Compound & Space group & Functional & Electron mass (along b) [m_e] & Electron mass (along a) [m_e] & Electron mass (along c) [m_e] \\
\hline
CeCuOTe & No. 11 & r²SCAN & 0.87 & 0.90 & 32 \\